HSE06-D3//r2SCAN+rVV10 predicts that acetic acid adsorbed on α-cristobalite SiO2(101) with 4.9 Si-CH3 per nm² (coverage 0.61 per nm², intact) (remark: not checked against measurements) has an adsorption energy (negative if bound) of -0.49 eV.